Simulation summary

Crystal; Space group; Functional; Coherence length ξ of the defect-free superconductor [nm]; Product λ⟨ω²⟩ of EPC constant and mean square phonon frequency [meV²]; Defect-free London length λL [nm]; Electron-phonon-coupling-weighted log-average phonon energy [meV]
Rh3Pb2S2; R-3m; GGA-PBEsol; 880; 183; 79; 14.6